Computed values

According to r2SCAN+rVV10, POCl3 adsorbed on bare Cu(111) (coverage 1.14 per nm², intact) (remark: at best metastable, as a reacted form is lower in r2SCAN+rVV10) has a minimum O-Cu distance between adsorbate O and surface Cu of 2.20 Å, a maximum change in P–O bond length upon adsorption of 0.016 Å and a maximum change in P–Cl bond length upon adsorption of -0.010 Å.